Relaxed structures from a DFT study of Ni on Ga's site at the perfect basal screw dislocation in GaN (P63mc)

They can include metastable forms and reference structures, such as a clean host or a free molecule. Learned potentials proposed many of the starting structures, and made any amorphous part.

The defect in the perfect supercell (Ga287N288Ni, net moment 3 μB), relaxed in r2SCAN:
576
Lattice="16.5425 -15.5511 0 16.5425 15.5511 0 0 0 12.7345" pbc="T T T"
N 18.381 -13.609 0
Ga 14.704 -12.963 0
N 14.704 -11.01 0
N 20.219 -11.015 0
Ga 12.866 -10.372 0
Ga 18.381 -10.376 0
N 12.866 -8.419 0
N 18.381 -8.422 0
N 23.895 -8.419 0
Ga 9.19 -7.78 0
Ga 14.705 -7.781 0
Ga 20.218 -7.782 0
N 9.19 -5.827 0
N 14.704 -5.828 0
N 20.219 -5.828 0
N 25.733 -5.827 0
Ga 7.351 -5.188 0
Ga 12.866 -5.189 0
Ga 18.381 -5.189 0
Ga 23.895 -5.189 0
N 7.351 -3.234 0
N 12.866 -3.235 0
N 18.381 -3.236 0
N 23.895 -3.235 0
N 29.409 -3.235 0
Ga 3.67 -2.594 0
Ga 9.189 -2.596 0
Ga 14.704 -2.597 0
Ga 20.219 -2.597 0
Ga 25.733 -2.597 0
N 3.674 -0.642 0
N 9.188 -0.643 0
N 14.704 -0.644 0
N 20.219 -0.644 0
N 25.733 -0.643 0
N 31.245 -0.643 0
Ni 1.838 -0.01 0
Ga 7.349 -0.004 0
Ga 12.866 -0.005 0
Ga 18.381 -0.005 0
Ga 23.895 -0.005 0
Ga 29.408 -0.004 0
N 7.352 1.949 0
N 12.866 1.948 0
N 18.381 1.948 0
N 23.895 1.948 0
N 29.409 1.949 0
Ga 3.675 2.578 0
Ga 9.19 2.587 0
Ga 14.704 2.587 0
Ga 20.219 2.587 0
Ga 25.733 2.587 0
N 9.191 4.54 0
N 14.704 4.54 0
N 20.219 4.54 0
N 25.733 4.54 0
Ga 7.353 5.179 0
Ga 12.867 5.179 0
Ga 18.381 5.178 0
Ga 23.895 5.179 0
N 12.867 7.132 0
N 18.381 7.131 0
N 23.894 7.132 0
Ga 9.191 7.771 0
Ga 14.705 7.771 0
Ga 20.219 7.77 0
N 14.705 9.724 0
N 20.219 9.722 0
Ga 12.867 10.363 0
Ga 18.381 10.358 0
N 18.38 12.309 0
Ga 14.705 12.955 0
N 15.621 -13.602 1.592
Ga 17.462 -12.974 1.591
N 11.947 -11.01 1.592
N 17.462 -11.016 1.591
Ga 15.624 -10.374 1.592
Ga 21.137 -10.374 1.591
N 10.109 -8.419 1.592
N 15.624 -8.42 1.592
N 21.138 -8.42 1.591
Ga 11.947 -7.78 1.592
Ga 17.462 -7.782 1.591
Ga 22.976 -7.781 1.592
N 6.433 -5.827 1.592
N 11.947 -5.827 1.592
N 17.462 -5.828 1.592
N 22.976 -5.827 1.592
Ga 10.109 -5.188 1.592
Ga 15.624 -5.189 1.592
Ga 21.138 -5.189 1.592
Ga 26.652 -5.188 1.592
N 4.593 -3.234 1.591
N 10.109 -3.235 1.592
N 15.623 -3.236 1.592
N 21.138 -3.236 1.592
N 26.652 -3.235 1.592
Ga 6.431 -2.595 1.591
Ga 11.947 -2.597 1.592
Ga 17.462 -2.597 1.592
Ga 22.976 -2.597 1.592
Ga 28.491 -2.596 1.592
N 0.92 -0.642 1.59
N 6.429 -0.642 1.591
N 11.947 -0.643 1.592
N 17.462 -0.644 1.592
N 22.976 -0.644 1.592
N 28.49 -0.643 1.592
Ga 4.588 -0.001 1.593
Ga 10.108 -0.005 1.592
Ga 15.623 -0.005 1.592
Ga 21.138 -0.005 1.592
Ga 26.652 -0.005 1.592
Ga 32.169 -0.001 1.585
N 4.597 1.95 1.594
N 10.109 1.949 1.592
N 15.623 1.948 1.592
N 21.138 1.948 1.592
N 26.652 1.949 1.592
Ga 6.434 2.587 1.592
Ga 11.947 2.587 1.592
Ga 17.462 2.587 1.592
Ga 22.976 2.587 1.592
Ga 28.49 2.588 1.592
N 6.434 4.54 1.592
N 11.948 4.54 1.592
N 17.462 4.54 1.592
N 22.976 4.54 1.592
Ga 10.11 5.179 1.592
Ga 15.623 5.178 1.592
Ga 21.138 5.178 1.592
Ga 26.652 5.179 1.592
N 10.11 7.132 1.592
N 15.623 7.132 1.592
N 21.138 7.132 1.592
Ga 11.948 7.771 1.592
Ga 17.462 7.77 1.592
Ga 22.975 7.771 1.592
N 11.948 9.724 1.592
N 17.462 9.723 1.592
Ga 15.624 10.363 1.591
Ga 21.137 10.363 1.591
N 15.625 12.317 1.591
Ga 17.465 12.955 1.587
N 18.382 -13.602 3.186
Ga 14.704 -12.964 3.184
N 14.704 -11.011 3.184
N 20.219 -11.01 3.184
Ga 12.866 -10.372 3.184
Ga 18.38 -10.374 3.183
N 12.866 -8.419 3.184
N 18.381 -8.42 3.183
N 23.895 -8.419 3.184
Ga 9.19 -7.78 3.184
Ga 14.705 -7.781 3.183
Ga 20.219 -7.781 3.183
N 9.19 -5.827 3.184
N 14.704 -5.827 3.184
N 20.219 -5.828 3.184
N 25.733 -5.827 3.184
Ga 7.352 -5.188 3.183
Ga 12.866 -5.189 3.184
Ga 18.381 -5.189 3.184
Ga 23.895 -5.189 3.184
N 7.351 -3.234 3.183
N 12.866 -3.235 3.184
N 18.381 -3.236 3.184
N 23.895 -3.235 3.184
N 29.411 -3.234 3.183
Ga 3.676 -2.596 3.184
Ga 9.189 -2.596 3.183
Ga 14.704 -2.597 3.184
Ga 20.219 -2.597 3.184
Ga 25.733 -2.597 3.184
N 3.677 -0.643 3.186
N 9.189 -0.643 3.183
N 14.704 -0.644 3.184
N 20.219 -0.644 3.184
N 25.733 -0.643 3.184
N 31.25 -0.642 3.181
Ga 1.843 -0.002 3.178
Ga 7.35 -0.004 3.183
Ga 12.866 -0.005 3.184
Ga 18.381 -0.005 3.184
Ga 23.895 -0.005 3.184
Ga 29.41 -0.004 3.182
N 7.352 1.949 3.184
N 12.866 1.948 3.184
N 18.381 1.948 3.184
N 23.895 1.948 3.184
N 29.409 1.949 3.184
Ga 3.676 2.588 3.184
Ga 9.19 2.587 3.184
Ga 14.704 2.587 3.184
Ga 20.219 2.587 3.184
Ga 25.733 2.587 3.184
N 9.191 4.541 3.184
N 14.705 4.54 3.184
N 20.219 4.54 3.184
N 25.733 4.54 3.184
Ga 7.353 5.179 3.184
Ga 12.867 5.179 3.184
Ga 18.381 5.178 3.184
Ga 23.895 5.179 3.184
N 12.867 7.132 3.184
N 18.381 7.132 3.184
N 23.895 7.132 3.184
Ga 9.191 7.771 3.184
Ga 14.705 7.771 3.184
Ga 20.219 7.771 3.184
N 14.705 9.725 3.184
N 20.218 9.724 3.184
Ga 12.867 10.363 3.184
Ga 18.381 10.363 3.183
N 18.381 12.317 3.182
Ga 14.707 12.956 3.182
N 15.624 -13.602 4.775
Ga 17.461 -12.964 4.776
N 11.947 -11.011 4.775
N 17.462 -11.011 4.776
Ga 15.623 -10.372 4.775
Ga 21.138 -10.372 4.776
N 10.109 -8.419 4.775
N 15.623 -8.419 4.776
N 21.138 -8.419 4.776
Ga 11.947 -7.78 4.775
Ga 17.462 -7.781 4.775
Ga 22.976 -7.78 4.775
N 6.433 -5.827 4.775
N 11.947 -5.827 4.775
N 17.462 -5.828 4.775
N 22.976 -5.827 4.776
Ga 10.109 -5.188 4.775
Ga 15.623 -5.189 4.775
Ga 21.138 -5.189 4.775
Ga 26.653 -5.188 4.775
N 4.595 -3.235 4.775
N 10.109 -3.235 4.775
N 15.623 -3.236 4.775
N 21.138 -3.235 4.775
N 26.653 -3.235 4.775
Ga 6.433 -2.596 4.775
Ga 11.947 -2.597 4.775
Ga 17.462 -2.597 4.775
Ga 22.976 -2.597 4.776
Ga 28.491 -2.596 4.775
N 0.921 -0.642 4.773
N 6.433 -0.643 4.776
N 11.947 -0.643 4.775
N 17.461 -0.644 4.776
N 22.976 -0.643 4.776
N 28.492 -0.643 4.775
Ga 4.596 -0.004 4.776
Ga 10.109 -0.005 4.775
Ga 15.623 -0.005 4.776
Ga 21.138 -0.005 4.776
Ga 26.653 -0.005 4.775
Ga 32.168 -0.004 4.774
N 4.596 1.949 4.776
N 10.109 1.949 4.775
N 15.623 1.948 4.776
N 21.138 1.948 4.776
N 26.652 1.949 4.775
Ga 6.434 2.588 4.776
Ga 11.947 2.587 4.775
Ga 17.462 2.587 4.776
Ga 22.976 2.587 4.775
Ga 28.49 2.587 4.775
N 6.434 4.541 4.776
N 11.948 4.54 4.776
N 17.462 4.54 4.776
N 22.976 4.54 4.776
Ga 10.11 5.179 4.775
Ga 15.624 5.179 4.776
Ga 21.138 5.179 4.776
Ga 26.652 5.179 4.775
N 10.11 7.132 4.776
N 15.624 7.132 4.776
N 21.138 7.132 4.776
Ga 11.948 7.771 4.775
Ga 17.462 7.771 4.776
Ga 22.976 7.771 4.775
N 11.948 9.725 4.775
N 17.462 9.725 4.775
Ga 15.624 10.363 4.775
Ga 21.137 10.363 4.775
N 15.624 12.317 4.775
Ga 17.462 12.956 4.774
N 18.381 -13.602 6.367
Ga 14.705 -12.964 6.367
N 14.704 -11.011 6.367
N 20.219 -11.01 6.367
Ga 12.866 -10.372 6.367
Ga 18.381 -10.372 6.367
N 12.866 -8.419 6.367
N 18.381 -8.419 6.367
N 23.895 -8.418 6.367
Ga 9.19 -7.78 6.367
Ga 14.704 -7.78 6.367
Ga 20.219 -7.78 6.367
N 9.19 -5.827 6.367
N 14.704 -5.827 6.367
N 20.219 -5.827 6.367
N 25.733 -5.827 6.367
Ga 7.352 -5.188 6.367
Ga 12.866 -5.188 6.367
Ga 18.381 -5.189 6.367
Ga 23.895 -5.188 6.367
N 7.352 -3.235 6.367
N 12.866 -3.235 6.367
N 18.381 -3.236 6.367
N 23.896 -3.235 6.367
N 29.41 -3.235 6.367
Ga 3.676 -2.596 6.367
Ga 9.19 -2.596 6.367
Ga 14.704 -2.597 6.367
Ga 20.219 -2.597 6.367
Ga 25.734 -2.597 6.367
N 3.677 -0.643 6.367
N 9.19 -0.643 6.367
N 14.704 -0.644 6.367
N 20.219 -0.644 6.367
N 25.734 -0.643 6.367
N 31.249 -0.642 6.367
Ga 1.839 -0.004 6.367
Ga 7.353 -0.004 6.367
Ga 12.866 -0.005 6.367
Ga 18.381 -0.005 6.367
Ga 23.895 -0.005 6.367
Ga 29.411 -0.004 6.367
N 7.353 1.949 6.367
N 12.866 1.948 6.367
N 18.381 1.948 6.367
N 23.895 1.948 6.367
N 29.409 1.949 6.367
Ga 3.676 2.588 6.367
Ga 9.191 2.587 6.367
Ga 14.704 2.587 6.367
Ga 20.219 2.587 6.367
Ga 25.733 2.587 6.367
N 9.191 4.541 6.367
N 14.705 4.54 6.367
N 20.219 4.54 6.367
N 25.733 4.54 6.367
Ga 7.353 5.179 6.367
Ga 12.867 5.179 6.367
Ga 18.381 5.179 6.367
Ga 23.895 5.179 6.367
N 12.867 7.133 6.367
N 18.381 7.132 6.367
N 23.895 7.132 6.367
Ga 9.191 7.771 6.367
Ga 14.705 7.771 6.367
Ga 20.219 7.771 6.367
N 14.705 9.725 6.367
N 20.219 9.724 6.367
Ga 12.867 10.363 6.367
Ga 18.381 10.363 6.367
N 18.38 12.317 6.367
Ga 14.706 12.955 6.367
N 15.624 -13.602 7.959
Ga 17.461 -12.964 7.958
N 11.947 -11.011 7.959
N 17.461 -11.011 7.959
Ga 15.623 -10.372 7.959
Ga 21.138 -10.372 7.959
N 10.109 -8.419 7.959
N 15.623 -8.419 7.959
N 21.138 -8.419 7.959
Ga 11.947 -7.78 7.959
Ga 17.462 -7.781 7.959
Ga 22.976 -7.78 7.959
N 6.433 -5.827 7.959
N 11.947 -5.827 7.959
N 17.462 -5.828 7.959
N 22.976 -5.827 7.959
Ga 10.109 -5.188 7.959
Ga 15.623 -5.189 7.959
Ga 21.138 -5.189 7.959
Ga 26.653 -5.188 7.959
N 4.595 -3.235 7.959
N 10.109 -3.235 7.959
N 15.623 -3.236 7.959
N 21.138 -3.235 7.959
N 26.653 -3.235 7.959
Ga 6.433 -2.596 7.959
Ga 11.947 -2.597 7.959
Ga 17.462 -2.597 7.959
Ga 22.976 -2.597 7.959
Ga 28.491 -2.596 7.959
N 0.921 -0.642 7.961
N 6.433 -0.643 7.959
N 11.947 -0.643 7.959
N 17.461 -0.644 7.959
N 22.976 -0.643 7.959
N 28.492 -0.643 7.959
Ga 4.596 -0.004 7.958
Ga 10.109 -0.005 7.959
Ga 15.623 -0.005 7.959
Ga 21.138 -0.005 7.959
Ga 26.653 -0.005 7.959
Ga 32.168 -0.004 7.96
N 4.596 1.949 7.959
N 10.109 1.949 7.959
N 15.623 1.948 7.959
N 21.138 1.948 7.959
N 26.652 1.949 7.959
Ga 6.434 2.588 7.959
Ga 11.947 2.587 7.959
Ga 17.462 2.587 7.959
Ga 22.976 2.587 7.959
Ga 28.49 2.587 7.959
N 6.434 4.541 7.959
N 11.948 4.54 7.959
N 17.462 4.54 7.959
N 22.976 4.54 7.959
Ga 10.11 5.179 7.959
Ga 15.624 5.179 7.959
Ga 21.138 5.179 7.959
Ga 26.652 5.179 7.959
N 10.11 7.132 7.959
N 15.624 7.132 7.959
N 21.138 7.132 7.959
Ga 11.948 7.771 7.959
Ga 17.462 7.771 7.959
Ga 22.976 7.771 7.959
N 11.948 9.725 7.959
N 17.462 9.725 7.959
Ga 15.624 10.363 7.959
Ga 21.137 10.363 7.959
N 15.624 12.317 7.96
Ga 17.462 12.956 7.961
N 18.381 -13.601 9.549
N 3.677 -0.643 9.549
Ga 14.704 -12.964 9.55
N 14.704 -11.011 9.55
N 20.219 -11.01 9.55
Ga 12.866 -10.372 9.551
Ga 18.38 -10.374 9.551
N 12.866 -8.419 9.551
N 18.381 -8.42 9.551
N 23.895 -8.419 9.551
Ga 9.19 -7.78 9.551
Ga 14.705 -7.781 9.551
Ga 20.219 -7.781 9.551
N 9.19 -5.827 9.551
N 14.704 -5.827 9.551
N 20.219 -5.828 9.551
N 25.733 -5.827 9.551
Ga 7.352 -5.188 9.551
Ga 12.866 -5.189 9.551
Ga 18.381 -5.189 9.551
Ga 23.895 -5.189 9.551
N 7.351 -3.234 9.552
N 12.866 -3.235 9.551
N 18.381 -3.236 9.551
N 23.895 -3.235 9.551
N 29.411 -3.234 9.551
Ga 3.676 -2.596 9.551
Ga 9.189 -2.596 9.551
Ga 14.704 -2.597 9.551
Ga 20.219 -2.597 9.551
Ga 25.733 -2.597 9.551
N 9.189 -0.643 9.551
N 14.704 -0.644 9.551
N 20.219 -0.644 9.551
N 25.733 -0.643 9.551
N 31.25 -0.642 9.553
Ga 1.843 -0.001 9.556
Ga 7.35 -0.004 9.551
Ga 12.866 -0.005 9.551
Ga 18.381 -0.005 9.551
Ga 23.895 -0.005 9.551
Ga 29.411 -0.004 9.552
N 7.352 1.949 9.551
N 12.866 1.948 9.551
N 18.381 1.948 9.551
N 23.895 1.948 9.551
N 29.409 1.949 9.551
Ga 3.676 2.588 9.55
Ga 9.19 2.587 9.551
Ga 14.704 2.587 9.551
Ga 20.219 2.587 9.551
Ga 25.733 2.587 9.551
N 9.191 4.54 9.551
N 14.704 4.54 9.551
N 20.219 4.54 9.551
N 25.733 4.54 9.551
Ga 7.353 5.179 9.551
Ga 12.867 5.179 9.551
Ga 18.381 5.178 9.551
Ga 23.895 5.179 9.551
N 12.867 7.132 9.551
N 18.381 7.132 9.551
N 23.895 7.132 9.551
Ga 9.191 7.771 9.551
Ga 14.705 7.771 9.551
Ga 20.219 7.771 9.551
N 14.705 9.725 9.551
N 20.218 9.724 9.551
Ga 12.867 10.363 9.551
Ga 18.381 10.363 9.552
N 18.381 12.317 9.553
Ga 14.707 12.956 9.552
N 15.621 -13.601 11.142
Ga 17.462 -12.974 11.144
N 11.947 -11.01 11.143
N 17.462 -11.015 11.143
Ga 15.624 -10.374 11.143
Ga 21.137 -10.374 11.143
N 10.109 -8.419 11.143
N 15.624 -8.42 11.143
N 21.138 -8.42 11.143
Ga 11.947 -7.78 11.143
Ga 17.462 -7.782 11.143
Ga 22.976 -7.781 11.143
N 6.433 -5.827 11.143
N 11.947 -5.827 11.143
N 17.462 -5.828 11.143
N 22.976 -5.827 11.143
Ga 10.109 -5.188 11.143
Ga 15.624 -5.189 11.143
Ga 21.138 -5.189 11.143
Ga 26.652 -5.188 11.143
N 4.593 -3.234 11.143
N 10.109 -3.235 11.143
N 15.623 -3.236 11.143
N 21.138 -3.236 11.143
N 26.652 -3.235 11.143
Ga 6.431 -2.596 11.143
Ga 11.947 -2.597 11.143
Ga 17.462 -2.597 11.143
Ga 22.976 -2.597 11.143
Ga 28.491 -2.596 11.143
N 0.92 -0.642 11.144
N 6.429 -0.642 11.143
N 11.947 -0.643 11.143
N 17.462 -0.644 11.143
N 22.976 -0.644 11.143
N 28.49 -0.643 11.143
Ga 4.588 -0.001 11.141
Ga 10.108 -0.005 11.143
Ga 15.623 -0.005 11.143
Ga 21.138 -0.005 11.143
Ga 26.652 -0.005 11.143
Ga 32.169 -0.001 11.149
N 4.596 1.95 11.141
N 10.109 1.949 11.143
N 15.623 1.948 11.143
N 21.138 1.948 11.143
N 26.652 1.949 11.143
Ga 6.434 2.587 11.143
Ga 11.947 2.587 11.143
Ga 17.462 2.587 11.143
Ga 22.976 2.587 11.143
Ga 28.49 2.588 11.143
N 6.434 4.54 11.143
N 11.948 4.54 11.143
N 17.462 4.54 11.143
N 22.976 4.54 11.143
Ga 10.11 5.179 11.143
Ga 15.623 5.178 11.143
Ga 21.138 5.178 11.143
Ga 26.652 5.179 11.143
N 10.11 7.132 11.143
N 15.623 7.132 11.143
N 21.138 7.132 11.143
Ga 11.948 7.771 11.143
Ga 17.462 7.77 11.142
Ga 22.975 7.771 11.143
N 11.948 9.724 11.143
N 17.462 9.722 11.142
Ga 15.625 10.363 11.143
Ga 21.137 10.363 11.143
N 15.626 12.317 11.144
Ga 17.465 12.957 11.148
